Simulation summary

* In5BP2As4 (P4mm): vdW-DF-cx computed band gap Eg 0.00 eV
* Be3Mg3SeTe5 (P3m1): DFT-PBEsol computed minimum direct band gap 1.951 eV
* Sr2FeNbO6 (C2/m): SOGGA (remark: not the ground state) net magnetic moment μ 0.48 μ_B/atom
* CBr2Se4 (Pna21), uniaxial strain ε = +0.75% along [010]: r²SCAN+D3(BJ) (remark: doubtful: it relaxed to a cell whose proportions differ from the given one's by over 8%) average electron effective mass 0.52 m₀
* Co4Pd3Pt2 (C2/m): DFT (LDA) near-Fermi-level density of states (DOS, window half-width ≈ 0.2 eV) 1.028 states/eV per atom, spin polarization near the Fermi level -60.74 %, largest atomic spin magnetic moment 1.839 μ_B
* ZrNi7 (P-6m2): DFT (LDA) (remark: doubtful: it includes the strain energy of another functional's geometry) formation energy -0.16 eV per atom
* LiCuAg3Zn4 (Imm2), +0.5% biaxial strain parallel to (010): DFT-r2SCAN maximum distance from Li to its first-shell neighbors 2.823 angstrom, lattice strain Δd/d0 of the (010) planes -0.394 %
* Ru2CoPt4Ag (P4/mmm): HISS near-Fermi-level density of states (DOS, window half-width ≈ 0.2 eV) 0.315 states/eV per atom, spin polarization near the Fermi level -30.84 %, largest atomic spin magnetic moment 2.822 μ_B